Crystal, Space group, System, Functional, Ionisation energy [eV]
Ta2AsP(11-20), P-6m2, 6.6 Å slab, r2SCAN, 4.55
BaAl2Te4, I422, "(100) surface, 4.2 Å film", HSE06, 5.81